DFT results

SiMe3Cl adsorbed on hydroxylated monoclinic ZrO2(-111), with 2.3 terminal OH, 2.3 bridging OH and 2.3 H2O per nm², coverage 0.75 per nm², intact; r2SCAN+rVV10 (remark: at best metastable, as a reacted form is lower in r2SCAN+rVV10); minimum Cl-Zr distance between adsorbate Cl and surface Zr 3.06 angstrom; shortest O-H···Cl hydrogen bond length, from surface H to acceptor Cl 2.57 angstrom; largest Δr(Si–Cl) upon adsorption 0.043 angstrom; largest Δr(Si–C) upon adsorption -0.012 angstrom